HSE06 ΔSCF on r²SCAN geometries run on zinc-blende GaAs (space group F4̄3m), C replacing As paired with Sn replacing Ga, charge 0, atom: Sn with 1 C at 2.21 Å and 3 As at 2.64 Å, part of the defect (remark: such values missed their lab check, which had only other elements; one k-point can split like atoms by about 0.3 eV) finished: core-level Sn 3d binding-energy shift (relative to Sn on Ga's site at charge +1) = -0.27 eV